First-principles data

Crystal	Space group	Theory	Remark	Result
FeTiTaO6	P4_2nm, no. 102	r2SCAN+U and HSE06	signs depend on the cell's orientation	e15 0.43 C m⁻²; e31 0.33 C m⁻²; e33 0.09 C m⁻²
Ti3O3N2	Cm	r²SCAN	signs depend on the cell's orientation	e31 0.26 C m⁻²; e32 0.43 C m⁻²; e33 1.23 C m⁻²; e35 0.05 C m⁻²
FeV3O8	Cm, no. 8	r2SCAN+U and HSE06	signs depend on the cell's orientation	e11 -0.58 C m⁻²; e12 -0.10 C m⁻²; e13 -0.45 C m⁻²; e15 -0.20 C m⁻²; e24 0.13 C m⁻²; e26 0.21 C m⁻²
half-Heusler TaFeSb	-	r²SCAN	signs depend on the cell's orientation	e14 -1.58 C m⁻²